Calculated properties

r2SCAN+rVV10 gives yttrium atom replacing molybdenum in a free-standing 2H-MoTe2 monolayer (remark: such values missed their lab check) a (0/−1) CTL above the VBM of 0.57 eV, a (0/−1) CTL below the CBM of 0.60 eV, an ε(0/-1) − E_vac of -4.50 eV, a (−1/−2) CTL above the VBM of 1.23 eV, a (−1/−2) CTL below the CBM of -0.05 eV and an ε(-1/-2) − E_vac of -3.85 eV.